Cu diffusion along the coincidence interface of Ru(0001) with bcc Ta(110), matched at 6:5 surface cells, rotated by 19.5°, Ta strained by 0.2% and -1.8%
functional: RPBE
remark: the same calculation in r2SCAN missed its lab check; an idealized interface; metastable, as the host can rebuild around the defect
substitutional copper–ruthenium vacancy pair energy relative to the most stable copper state there: 1.69 eV
energy penalty for Cu as an interstitial or interstitialcy relative to its most stable state there: 2.57 eV